Computed values

Crystal & Symmetry & Functional & Atomic volume [Å³ per atom] \\
\hline
tetragonal MgAg$_4$Zn$_2$ & I4/mmm, #139 & r²SCAN & 17.3 \\